First-principles data

At the r2SCAN level, intermetallic Y2ScZn6 (P6/mmm, no. 191) shows an average net Bader charge per Y atom of 1.62 e, an average net Bader charge per Sc atom of 1.55 e and an average net Bader charge per Zn atom of -0.80 e.

At the r2SCAN level, the potassium lithium zirconium sulfide K2Li2ZrS4 (C2/m, no. 12) shows a DOS effective mass md* of the conduction band of 1.7 m0, a Nc at room temperature of 5.4e+19 per cm³, a ΔE to next CB of 1.25 eV, an effective mass (holes) of 0.97 m0, a hole density-of-states effective mass of 2.3 m0 and a 300 K effective density of valence-band states NV of 8.7e+19 per cm³.

According to r2SCAN, the calcium gold fluoride CaAu2F8 (I422, no. 97) has an average electron effective mass of 2.50 m0.

According to r2SCAN, the lanthanum niobium iridium silicide La2NbIr4Si3 (P-4m2, no. 115) has a 5d-projected electron count per Ir site in the occupied bands of 8.0, a centroid of the occupied Ir 5d PDOS (EF = 0) of -3.36 eV, a 3p-projected electron count per Si site in the occupied bands of 2.8 and a centroid of the occupied Si 3p PDOS (EF = 0) of -4.00 eV.

According to r2SCAN+rVV10 shifted to the HSE06 gap, Fr3K2H5 (C2/m) has a refractive index extrapolated to infinite wavelength of 1.75, an optical dielectric constant of 3.08, a refractive index at 589 nm of 1.83, an optical birefringence (λ → ∞) of 0.010, an optical birefringence at 589 nm of 0.015 and an Abbe's number of 12.

At the r2SCAN level, intermetallic Rh7Sn (Fm-3m, no. 225) (remark: metallic, and in good metals electrons carry most of the heat) shows a Wiedemann–Franz estimate of κe at room temperature of 75 W/m-K, a Pugh's ratio B/G of 1.97, a vl of 5.90 km/s, a transverse wave speed cT of 3.25 km/s, a mean acoustic wave velocity of 3.62 km/s, a ΘD of 443 K and a minimum lattice thermal conductivity of 1.2 W/m-K.

At the r2SCAN level, HfZr2Rh (Cmcm) shows a minimum Hf–Rh interatomic distance of 2.69 Å and a minimum Zr–Rh interatomic distance of 2.69 Å.

At the r2SCAN+U level, the strontium tantalum vanadium oxide Sr4Ta3VO12 (Im-3m, no. 229) shows an average net Bader charge per Sr atom of 1.63 e, an average net Bader charge per Ta atom of 2.81 e, an average net Bader charge per V atom of 1.70 e and an average net Bader charge per O atom of -1.39 e.